LuNi4B (P6/mmm): theory against experiment

Lattice constant c. Calculations give 6.924 Å with DFT (PBE). Experiment gives 6.918 Å (298 K).

Lattice constant a. Calculations give 4.909 Å with DFT (PBE). In the lab it is 4.934 Å (298 K).